LDA run on Mg3Pb5S8 (Amm2), neutral vacant sulfur site (site 6 of 6), 32-atom cell, chemical potentials of the pure elements (remark: doubtful: it includes the strain energy of another functional's geometry) finished: ΔE_f = 2.78 eV
LDA run on InGaO2 (R-3m) (remark: doubtful: it includes the strain energy of another functional's geometry) finished: formation energy from the elements = -1.74 eV/atom
MGGAC run on HfZrS3Se (C2/m), nanosheet, thickness of 5 layers (remark: doubtful) finished: electron affinity (EA) = 5.46 eV
r2SCAN+rVV10 run on Co2ZrTi2Ge4 (C2/m) (remark: doubtful: it includes the strain energy of another functional's geometry) finished: energy relative to the composition-weighted average of Co2Ti3Ge4 and Co2Zr3Ge4 in their C2/m forms = -26.98 meV/atom
HSE run on Zn3Ga2Sn3N8 (P-4) finished: calculated widest band gap in the vicinity of the Fermi level = 1.377 eV, calculated energy gap between occupied and unoccupied states = 1.377 eV
MACE-MPA-0 (machine-learned potential) run on MgPt2 (I4_1/amd), neutral vacant platinum site (next to 6 Mg and 6 Pt), Mg-rich limit, 24-atom supercell finished: ΔE_f = 0.76 eV
HISS run on HfTi2GeO8 (Immm) finished: calculated direct gap E_g,dir = 4.304 eV
HSE run on RuPt2 (I4/mmm), (001)-oriented surface, t_film = 17.5 Å (remark: doubtful: it includes the strain energy of another functional's geometry) finished: surface energy σ = 1.87 J/m^2